First-principles data

| Crystal | Space group | System | Theory | Remark | Net magnetic moment [μB/atom] |
|---|---|---|---|---|---|
| (110)-oriented L10 NiFe surface | P4/mmm | film thickness 8.7 Å | DFT (PBEsol) | - | 1.69 |
| (110)-oriented BeCoNiGe surface | F-43m | film thickness 3.9 Å | DFT (PBE) | - | 0.00 |
| (11-20)-oriented MnHgSeTe surface | P3m1 | film thickness 8.8 Å | DFT-LDA | not the ground state | 1.25 |
| Co3NiAg4Cu8 | P3m1 | - | r2SCAN meta-GGA | - | 0.43 |
| MnSO4 (manganese sulfate) | Cmcm | - | PBE+U | - | 0.83 |
| Fe3Sn | - | film, in (0001) orientation,, around 8 angstroms thick, outermost tin swapped out for silicon | DFT (PBEsol) | - | 1.67 |
| MnFePdSi | - | film, in (110) orientation,, around 8 angstroms thick, outermost iron swapped out for chromium | r2SCAN meta-GGA | - | 1.69 |
| (110)-oriented IrCoCdSi surface | P4mm | film thickness 8.0 Å | DFT (PBEsol) | - | 0.17 |
| Co8IrAg2Cu | Pm | - | DFT (PBE) | - | 1.12 |
| (10-10)-oriented HfMnGe surface | P-62m | film thickness 11.3 Å | r2SCAN meta-GGA | - | 0.91 |
| (10-10)-oriented CoPd surface | P-3m1 | film thickness 6.8 Å | vdW-DF2 | - | 1.05 |
| (001)-oriented Co2Pd surface | Immm | film thickness 4.0 Å | DFT (PBEsol) | - | 1.43 |
| Ti2NbVO8 | Immm | - | DFT (PBE) | - | 0.17 |
| CoPdGe | P4/nmm | - | DFT (PBEsol) | - | 0.17 |
| (111)-oriented L12 Co3Al surface | - | film thickness 8.1 Å | DFT (PBE) | - | 1.03 |
| CrSn2 | P6222 | (0001) surface, 9.9 Å film | DFT (PBEsol) | - | 0.96 |
| FeGe2 | I4/mcm | (101) surface, 3.7 Å film | DFT (PBEsol) | not the ground state | 0.56 |
| CoAl (cobalt aluminide) | - | film, in (001) orientation,, thickness: approx. 12 Å, indexing: ordered cell, substitution: Ag for outermost Al | RPBE | - | 0.37 |
| (110)-oriented RuCo3Ni2 surface | Pmmm | film thickness 6.1 Å | r2SCAN meta-GGA | - | 1.38 |
| (100)-oriented NaMnP surface | P4/nmm | film thickness 11.1 Å | r2SCAN meta-GGA | - | 0.78 |
| MnCl3 (manganese(III) chloride) | P3212 | two-dimensional crystal, 2-layer | rVV10 | not the ground state | 1.00 |
| RuNi | - | film, in (100) orientation,, approximately 8 Å thick, {111} in cubic notation, with cobalt replacing the outermost nickel | revPBE | - | 0.45 |
| AgPdMn2As2 | P-4m2 | - | DFT (PBE) | not the ground state | 1.37 |
| CsNiCl3 (cesium nickel chloride) | P63/mmc | - | DFT (PBE) | - | 0.40 |
| MnCoF4 | - | film, in (100) orientation,, ~10 Å thick ({110} of the parent tetragonal lattice), outermost F replaced by H | PBE+U | - | 1.33 |
| Fe2PtNi | Pmmm | - | DFT (PBEsol) | - | 1.58 |
| (110)-oriented Co3Pd surface | Pmmm | film thickness 4.1 Å | DFT (PBEsol) | - | 1.46 |
| (010)-oriented HfVO4 surface | Cmmm | film thickness 6.6 Å | r2SCAN meta-GGA | - | 0.17 |
| (11-20)-oriented RbGdS2 surface | R-3m | film thickness 6.1 Å | DFT (PBEsol) | - | 1.75 |
| CrNbO4 (chromium niobate) | I-4m2 | (100) face, film thickness 7.7 Å | r2SCAN meta-GGA | - | 0.50 |
| TaNbTiVO8 | Cm | - | r2SCAN meta-GGA | - | 0.21 |
| (100)-oriented FeCoNi surface | Imm2 | film thickness 3.7 Å | RPBE | - | 1.84 |